Calculated properties

When intermetallic LaAu2Zn2 [I4/mmm] (under uniaxial strain of +0.5% in the [001] direction) is calculated with r²SCAN-L, the calculated bandgap is 0.00 eV.